DFT results

| Compound | Space group | System | measured | Method | Remark | Calculated band gap [eV] |
|---|---|---|---|---|---|---|
| ScTiAs2 | #12 | - | - | r²SCAN | - | 0.00 |
| SrGe2I6 | #12 | - | - | HLE16 | - | 2.84 |
| ScGaO3 | #185 | - | - | PBEsol | - | 3.26 |
| RhAgTe4 | #10 | - | - | r²SCAN | - | 0.00 |
| rhodium(III) oxide(010) surface | #60 | 10.3 Å thick layer | bulk Rh2O3 (Rh2O3-I, corundum, R-3c): optical gap = 1.22 eV (indirect, weak transition near 830 nm, reflectance) | vdW-DF3-opt2 | - | 0.00 |
| TaPd6Cu5(010) surface | #65 | 5.9 Å thick layer | - | HSE06 | - | 0.00 |
| InGa3Al2P6(100) surface | #5 | 17.6 Å thick layer | - | N12-SX | - | 1.89 |
| Au2Ag3 | - | (100) slab, ~10 Å thick, outermost Ag replaced by Cd | - | SG4 | - | 0.00 |
| Y4AuCu2Zn | #166 | - | - | HSE06 | - | 0.00 |
| V2W | #164 | - | - | HSEsol | - | 0.00 |
| Ta2NbGe2 | P4/mbm | (100) surface, 6.8 Å film | - | LDA | - | 0.00 |
| AcZnPO | P4/nmm | - | - | HISS | - | 1.57 |
| LiAgBi2ZrO4Se2 | I-4m2 | - | - | HSE06 | - | 1.62 |
| Co5Ga4Al | #123 | - | - | HSEsol | - | 0.00 |
| TaSe2H | #160 | isolated sheet, layer count 1 | - | HSE06+D3 | - | 3.26 |
| Hf2SnS4Se2 | #8 | isolated sheet, 2-layer | - | r2SCAN+D3(BJ) | - | 0.98 |
| Nb4Mo | I4/m | - | - | mBEEF | - | 0.00 |
| Mg3RhCu2In3 | #189 | - | - | HISS | - | 0.00 |
| HfNi4 | #87 | - | - | r2SCAN+rVV10 | - | 0.00 |
| MgScGa | - | (110) slab, thickness ≈ 9 Å | - | HSE06 | - | 0.41 |
| Cd6SnO8 | Fm-3m | - | - | AM05 | - | 0.00 |
| MnNi5 | - | (10-10) slab, ~7 Å slab cut parallel to {11-20} of the hexagonal parent structure, with Pd occupying the outermost Ni sites | - | r²SCAN | - | 0.00 |
| La8PtAu2(110) surface | #12 | 5.0 Å thick layer | - | HSE06 | - | 0.00 |
| iron(II) fluoride(110) surface | #12 | 12.0 Å thick layer | - | HSE06 | not the ground state | 2.83 |
| ScNiAlN | #129 | - | - | PBEsol | - | 0.00 |
| Y6NiGe2 | #189 | - | - | OFR2 | - | 0.00 |
| Ta2Nb2Mn(101) surface | #139 | 12.4 Å thick layer | - | HSE06 | - | 0.00 |
| Cs2SnPbSe6 | #1 | - | - | HSE06 | doubtful: it relaxed to a cell whose proportions differ from the given one's by over 8% | 1.43 |
| Ti2Te3 | #12 | - | - | HISS | doubtful | 0.24 |
| CdHg2S2Se | Cmc21 | (010) surface, 7.3 Å film | - | HSE06 | - | 1.77 |
| W4Pt5Cu | P4/mmm | - | - | HISS | - | 0.00 |
| MgZn3Bi2Sb2N8 | #1 | - | - | LDA | - | 0.77 |